indium tin lead antimonide (In3SnPb2Sb3) in R3, no. 146 was studied in revTPSS (remark: doubtful: it includes the strain energy of another functional's geometry), where its mixing energy relative to InSnSb and InPbSb in the P3m1 structure equals 2.074 meV atom⁻¹.
In3Sn2PbSb3 in R3 was studied in DFT (LDA) (remark: doubtful: it includes the strain energy of another functional's geometry), where its mixing energy relative to InSnSb and InPbSb in the P3m1 structure equals 1.375 meV atom⁻¹.